DFT results

When Ti₄Co₃Rh [R-3m, no. 166] is calculated with DFT (r2SCAN), the mean Bader basin volume (Ti) is 9.8 Å³, the mean Bader basin volume (Co) is 16.5 Å³ and the mean Bader basin volume (Rh) is 21.3 Å³.
When RbPb₂MoF₈ [P2/m, no. 10] is calculated with r²SCAN+U, the mean Bader basin volume (Rb) is 23.6 Å³, the mean Bader basin volume (Pb) is 21.9 Å³, the mean Bader basin volume (Mo) is 13.1 Å³ and the mean Bader basin volume (F) is 14.8 Å³.
When LaOSe [Cmce, no. 64] is calculated with DFT (r2SCAN), the mean Bader basin volume (La) is 19.8 Å³, the mean Bader basin volume (O) is 15.4 Å³ and the mean Bader basin volume (Se) is 27.8 Å³.
When Ca₅Cu₂Sn [I4/mcm, no. 140] is calculated with DFT (r2SCAN), the mean Bader basin volume (Ca) is 17.4 Å³, the mean Bader basin volume (Cu) is 38.2 Å³ and the mean Bader basin volume (Sn) is 64.2 Å³.